surface-bound NH₂ on the (111) facet of rhodium, surface cell area 1.01 nm² / rev-vdW-DF2 (remark: the surface itself rearranges; at best metastable in rev-vdW-DF2; a forced packing, past saturation; lies above a mixture of thinner and denser layers in rev-vdW-DF2) / electron work function at a surface coverage of 13.9 nm⁻²: 2.99 eV / Bader net charge per adsorbed species (mean) at 13.9/nm²: -0.30 e
alpha-quartz SiO2 (space group P3221), interstitial Si, charge +2, atom: O with 3 Si at 1.74 to 1.78 Å, 1.8 Å from the defect / r²SCAN ΔSCF (remark: such values missed their lab check) / O 1s core-level shift relative to the perfect crystal: 3.57 eV / O 1s initial-state CLS vs. defect-free bulk: 3.92 eV / final-state contribution to the O 1s core-level shift relative to the perfect crystal: -0.35 eV
aqueous-phase ligand substitution [NbF₅(H₂O)₂] + F⁻ → [NbF₆]⁻ + 2 H₂O / r²SCAN-D4/SMD//B3LYP-D4 with no outer waters (remark: the same calculation in ωB97M-V/SMD missed its lab check; the method's mean absolute error on like measurements is 8.8 log units) / log stability constant (log₁₀ K) at 25 °C: 27.1
monoclinic InGaZnO₄ (space group P2/m), nitrogen-on-oxygen substitution, ordered-cation cell, O site, neighbours 2 Ga + 2 Zn, d_avg = 1.99 Å, M = 2 μB (q = +1), M = 1 μB (q = 0), metastable at q = 0 / r²SCAN + one-dimensional multiphonon theory with HSE06 coupling (remark: one charge is never the lowest (negative U); other routes probably dominate; depends on where the coupling is taken; such values missed their lab check badly, and real capture can be far faster) / direct multiphonon-emission cross section for conduction-band electron capture at 300 K, q = +1: 4.3e-21 cm²